{"compound": "W in place of Ti at the interface of TiN(001) on Si(001)", "system": "1.35×10¹⁴ per cm²", "method": "HSE06", "remark": "the contact is strongly strained; this method puts another site lower; an idealized interface; the same calculation in r2SCAN failed its lab check", "energy on the Ti site in the first atomic layer of TiN relative to the main interface site [eV]": -0.06, "energy at the Ti site in bulk TiN relative to the main interface site [eV]": 0.86}